| crystal | space group | case | theory | result |
|---|---|---|---|---|
| GaGeMg₂ | Amm2 | - | DFT-PBEsol | lowest Γ-point phonon frequency excluding acoustic modes (imaginary reported as negative) 91.25 cm-1; λe-ph 0.366; mean free path of electrons at 300 K 13.53 nm |
| O₈SnTi₃ | P-43m | - | rigid-ion Morse (force field) | atomic volume 10 Å³ per atom |
| Mg2ZnN2 | I4/mmm | -1% uniaxial strain along [100] | PBE0-1/3 | calculated Eg^dir 2.615 eV |
| Ca₃Mn₂O₅ | Immm | - | DFT-HSE06 | atomic volume 12 Å³ per atom |